A (010) slab of monoclinic IrTe5 (C2/m) (8.1 Å thin film) was studied in MS1, where its work function equals 4.84 eV. A (11-20) slab of rhombohedral PdNiF2 (R-3m) (5.7 Å thin film) was studied in BLYP, where its work function equals 3.87 eV.